Calculated properties

[HSE06] ScCu₂Co in P4/mmm, constrained to the ScIr₂Co lattice: computed band gap = 0.0 eV
[HSE06] Cr₂MoVN₄ in P6̄m2, -1.5% (0001) biaxial strain: computed band gap = 0.0 eV
[HSE06] Y₄AsSb₂Se in Imma, Imma ordering, 62% unlike pairs: computed band gap = 0.0 eV
[r2SCAN] MoAu₄ in C2/m, constrained to the CrAu₄ lattice: computed band gap = 0.0 eV
[HSEsol] C4Cl6Ge2O4Ru in P21/c, at 2 GPa: computed band gap = 4.3 eV
[r2SCAN+D3(BJ)] silicon diselenide (SiSe₂) in Ibam (remark: doubtful: it relaxed to a cell whose proportions differ from the given one's by over 8%): computed band gap = 2.1 eV [measured: SiSe2 (phase not stated): band gap 2.4 eV]
[WC] Ta₂MnRu₃ in P4/mmm: computed band gap = 0.0 eV
[PBEsol] Pt4Au2Se3S3 in P3m1: computed band gap = 0.0 eV
[HSE06] lanthanum tantalate (LaTaO₄) in I4₁/a, at 15 GPa: computed band gap = 6.2 eV
[r2SCAN+D3(BJ)] AlSF in P21/m: computed band gap = 4.7 eV
[HSE06] BaAuSn₃ in I4mm, under biaxial strain of -3% in the (001) plane, other dimensions fixed: computed band gap = 0.0 eV
[r2SCAN] Pd₁₂AuGe₃ in P4/mmm, constrained to the Pd₁₂AuSn₃ lattice: computed band gap = 0.0 eV